Relaxed structures from a DFT study of the aqueous equilibrium [Fe(NH3)3(H2O)3]³⁺ ⇌ [Fe(NH3)3(OH)(H2O)2]²⁺ + H⁺

They can include metastable forms and fragments. Learned potentials proposed many of the starting structures.

A dissolved species with 12 outer waters (1 Fe, 39 H, 3 N and 15 O atoms, charge +3, doublet), relaxed in B3LYP-D4 in a continuum of water:
58
pbc="F F F"
Fe 0.197 0.633 0.323
N -1.331 -0.409 0.998
H -2.108 0.195 1.279
H -1.105 -1.021 1.799
H -1.683 -1.016 0.252
N 1.485 -0.196 1.554
H 1.251 0.021 2.532
H 2.43 0.153 1.379
H 1.513 -1.216 1.474
N -0.142 2.078 1.615
H -1.029 2.56 1.436
H -0.175 1.703 2.575
H 0.607 2.775 1.58
O 1.723 1.687 -0.387
O -1.079 1.482 -0.95
O 0.545 -0.825 -0.976
H 1.434 2.423 -0.988
H 2.373 1.117 -0.862
H -1.39 0.826 -1.636
H -0.645 2.239 -1.43
H -0.101 -0.782 -1.739
H 1.479 -0.779 -1.329
O -2.76 3.256 0.457
H -2.501 2.554 -0.172
H -3.715 3.381 0.347
O -0.518 -2.16 3.275
H 0.23 -2.65 2.863
H -1.09 -2.831 3.676
O -0.024 0.421 4.092
H -0.232 -0.535 3.978
H 0.389 0.5 4.964
O -2.681 -2.741 -1.334
H -3.323 -2.623 -0.618
H -1.871 -3.097 -0.904
O 1.565 -3.322 1.776
H 0.967 -3.553 1.023
H 1.852 -4.167 2.155
O -0.923 5.231 -0.156
H -1.63 4.6 0.121
H -0.443 5.449 0.659
O 3.865 -2.356 0.36
H 4.491 -2.049 1.034
H 3.099 -2.707 0.867
O 0.393 3.54 -1.769
H -0.017 4.261 -1.216
H 0.509 3.892 -2.664
O 3.108 -0.449 -1.409
H 3.578 -0.581 -2.246
H 3.463 -1.125 -0.77
O -0.128 -3.466 -0.368
H 0.182 -2.564 -0.609
H 0.223 -4.048 -1.06
O -1.548 -0.57 -2.542
H -2.077 -1.319 -2.168
H -1.642 -0.591 -3.526
O -1.828 -0.646 -5.256
H -0.989 -0.747 -5.734
H -2.223 0.161 -5.624

A dissolved species with 12 outer waters (1 Fe, 38 H, 3 N and 15 O atoms, charge +2, doublet), relaxed in B3LYP-D4 in a continuum of water:
57
pbc="F F F"
Fe -0.298 0.556 0.407
N -1.649 1.855 -0.221
H -2.174 2.261 0.558
H -2.323 1.387 -0.832
H -1.235 2.635 -0.751
N -1.452 0.012 1.958
H -1.724 0.825 2.52
H -0.944 -0.623 2.577
H -2.31 -0.472 1.681
N 0.883 1.045 -1.145
H 0.612 1.93 -1.585
H 0.883 0.332 -1.878
H 1.857 1.155 -0.842
O 0.478 1.855 1.495
O 1.039 -0.849 1.008
O -1.176 -0.824 -0.677
H 0.837 2.615 0.995
H 1.734 -0.435 1.581
H 1.53 -1.264 0.233
H -1.453 -1.659 -0.195
H -0.714 -1.149 -1.501
O -1.342 2.916 3.171
H -0.612 2.575 2.588
H -0.966 2.927 4.063
O -1.301 -4.256 -1.914
H -1.623 -3.906 -1.051
H -2.102 -4.488 -2.409
O -1.929 -3.062 0.509
H -2.773 -2.841 0.969
H -1.25 -3.194 1.217
O -0.112 -1.228 -5.304
H -0.75 -0.51 -5.44
H 0.725 -0.879 -5.651
O -0.123 4.008 -1.612
H 0.692 4.086 -1.064
H 0.14 4.256 -2.51
O 0.072 -2.014 -2.68
H -0.002 -1.741 -3.625
H -0.415 -2.868 -2.572
O 2.239 -1.996 -1.041
H 1.534 -2.004 -1.736
H 2.953 -1.45 -1.403
O 0.088 -3.111 2.342
H 0.518 -2.336 1.915
H 0.724 -3.837 2.258
O 1.978 3.911 0.132
H 2.337 4.651 0.642
H 2.702 3.241 0.068
O 2.669 0.763 2.411
H 2.855 0.776 3.361
H 1.838 1.303 2.257
O 3.676 1.763 0.048
H 3.544 1.387 0.948
H 4.634 1.833 -0.074
O -4.267 -2.302 1.757
H -4.636 -1.498 1.358
H -4.117 -2.063 2.685
